At the PW91 level, rock-salt InN shows a ΔH_f of 0.1 eV/atom. As measured, InN (P63mc) has a formation enthalpy of -4.8 kcal/mol (298 K).
According to PBE, monoclinic Ga2O3 (remark: doubtful: it includes the strain energy of another functional's geometry) has a ΔH_f of -1.7 eV/atom. In experiments on it, the formation enthalpy is -1080 kJ/mol (298 K).
According to r2SCAN, Nb2Ta2Sr4BaO15 (P3m1, trigonal) has a ΔH_f of -3.3 eV/atom.
According to PET-OMat-S (machine-learned potential), AlGaNAs (P3m1, trigonal) has a ΔH_f of -0.3 eV/atom.
According to PET-OMAD-S (machine-learned potential), Nb3Ta3P4N2 (C2, monoclinic) has a ΔH_f of -0.9 eV/atom.
At the MACE-MPA-0 (machine-learned potential) level, 2H-SiC (P63mc) shows a ΔH_f of -0.3 eV/atom. In experiments on SiC (phase not stated), the formation enthalpy is -65 kJ/mol (298 K).
At the PBE level, WTeMoO9 (P3m1, trigonal) (remark: doubtful: it includes the strain energy of another functional's geometry) shows a ΔH_f of -1.5 eV/atom.
According to PET-OMAD-S (machine-learned potential), VSi2 (Fddd, orthorhombic) has a ΔH_f of -0.6 eV/atom. In experiments on VSi2 (P6222), the formation enthalpy is -30 kcal/mol, or -0.434 eV/atom (298 K).
According to PBEsol, ZnCdMg2S2O2 (Pm, monoclinic) has a ΔH_f of -1.5 eV/atom.
According to PET-OMat-S (machine-learned potential), L12-ordered PtFe3 has a ΔH_f of -0.1 eV/atom.
At the TPSS level, PbZrH3 (Cmcm, orthorhombic) (remark: doubtful: it includes the strain energy of another functional's geometry) shows a ΔH_f of -0.1 eV/atom.
According to PBEsol, PdHf2 (I4/mmm, tetragonal) has a ΔH_f of -0.5 eV/atom.
At the r2SCAN+D3(BJ)-ATM level, Hf2CaBaO6 (I-42m, tetragonal) shows a ΔH_f of -3.6 eV/atom.
At the PBE level, wolframite-type ScTaO4 (P2/c) (remark: doubtful: it includes the strain energy of another functional's geometry) shows a ΔH_f of -3.3 eV/atom.
According to SevenNet-0 (machine-learned potential), Nb2TaLi6O6 (P-31m, trigonal) has a ΔH_f of -1.8 eV/atom.
According to PET-OMAD-S (machine-learned potential), ScInN2 (P3m1) has a ΔH_f of -0.9 eV/atom.
According to PBE, Ga3AlP2As2 (Fmm2, orthorhombic) has a ΔH_f of -0.4 eV/atom.
According to MS2, TiSn2SiO8 (Immm, orthorhombic) (remark: doubtful: it includes the strain energy of another functional's geometry) has a ΔH_f of -2.4 eV/atom.
According to PBEsol, TiVSi4 (C2/m, monoclinic) has a ΔH_f of -0.5 eV/atom.
According to LAK, PtCo4Fe5 (P4/mmm, tetragonal) (remark: doubtful: it includes the strain energy of another functional's geometry) has a ΔH_f of -0.2 eV/atom.
According to PBE+D3(BJ), a two-dimensional (2D) nanosheet of NbIr2BiS8 (Pmn2_1, orthorhombic) (number of layers: 1) has a ΔH_f of -0.5 eV/atom.
According to MACE-MPA-0 (machine-learned potential), a two-dimensional (2D) nanosheet of Zn3SiSe (P3m1, trigonal) (number of layers: 1) (remark: doubtful: it includes the strain energy of another functional's geometry) has a ΔH_f of 0.0 eV/atom.
According to PBEsol, AgCuCo2 (P-6m2, hexagonal) has a ΔH_f of 0.4 eV/atom.
At the WC level, a two-dimensional (2D) nanosheet of MoW2Te3SSe2 (remark: doubtful: it includes the strain energy of another functional's geometry) shows a ΔH_f of -0.4 eV/atom.